Calculated properties

## bond-switch-generated a-SiO2 of normal density, reaction Si-O + HBr → Si-Br + H-O of one molecule with one Si-O bond, at one 1.6 Å bond picked as typical, with the attacked Si bonded to 4 O, and the leaving O to 2 Si at an angle of 155° to the bond
PBE0-D3(BJ) on r2SCAN+rVV10 geometries results
remark: barely checked against measurements; the glass is a bond-switching model; probably about 0.2 eV too low, to judge by coupled cluster on molecules; the attacked bond doesn't fully break
E(TS) − E(free molecule) − E(empty glass): 1.83 eV
activation energy relative to the molecule's lowest-energy state next to the bond: 1.38 eV